Simulation summary

r2SCAN predicts that Si solute atom at the Σ3 (112) symmetric tilt grain boundary about [1-10] in fcc Rh (solute coverage of one atom per 0.71 nm²) (remark: not checked against measurements) has a solute energy at the most stable free-surface site on either side of the fracture, relative to substitutional solution in bulk Rh (negative = segregates) of -0.85 eV.
r²SCAN on r²SCAN+rVV10 geometries predicts that intact adsorbed TaCl5 on hydroxylated (0001) surface of α-Al₂O₃ with a bridging OH density of 15.3 nm⁻² (adsorbate coverage of 0.73 per nm²) (remark: a bond of the surface opens) has an adsorbate-induced vacuum level shift relative to the adsorbate-free surface of 1.56 eV.